[r2SCAN+D3(BJ)] NbWS3Se in P1, neutral Nb-on-W antisite (next to 3 S and 3 Se), 24-atom cell, from the pure elements: formation energy = -0.91 eV
[BLYP] cubic AlF₃, neutral F self-interstitial, supercell size: 32 atoms: calculated widest gap near the Fermi level = 7.263 eV, calculated gap between filled and empty levels = 0.000 eV [measured: undoped AlF3 (R-3c): band gap 11.0 eV (approximate value)]
[PET-OMat-S (machine-learned potential)] FeNiSi₂ in P2₁, #4 (remark: without LO-TO splitting): highest zone-center phonon frequency = 446 cm⁻¹
[MACE-MPA-0 (machine-learned potential)] CsCdI₃ in Pm3̄m, #221: volume = 44.3 Å³ per atom
[DFT (r2SCAN)] PbCdTe2 in R-3m, (11-20) surface, 4.4 Å film: electron affinity = 3.75 eV
[DFT (r2SCAN)] TiMo in Cmmm, #65, (100) surface plane, 9.4 Å slab: density of states within about 0.2 eV of the Fermi level = 1.209 states/eV per atom
[DFT-PBE] ordered Zr₀.₅Ti₀.₅Si in Pmn2₁, #31: lattice constant a = 3.727 Å, lattice constant b = 6.771 Å, lattice constant c = 5.182 Å, density = 4.959 g/cm³, mean distance to the nearest neighbour = 2.545 Å, shortest distance between two atoms = 2.443 Å
[DFT-PBE] Ga₂NAs in P3m1, #156: lattice constant a = 3.629 Å, lattice constant c = 6.099 Å
[DFT (LDA)] Hf2ZrNb2S10 in Cm, sheet, 1 layer (remark: doubtful): density of states within about 0.2 eV of the Fermi level = 0.354 states/eV per atom
[DFT-PBE] Sc₂SeTe₂, neutral missing Te atom (6-fold site) in a sheet, supercell size: 35 atoms (remark: doubtful): electron affinity = 4.73 eV
[DFT-PBEsol] Sc2TiSiO7 in Cm, neutral O vacancy (site 4 of 5), 33-atom cell: mean outward shift of the defect site's first shell of neighbours = -0.011 Å, largest shift of a host atom = 0.216 Å
[DFT-PBE] PtNiGe₂ in P2₁/c, #14, (010) surface plane, 14.8 Å slab: work function = 4.65 eV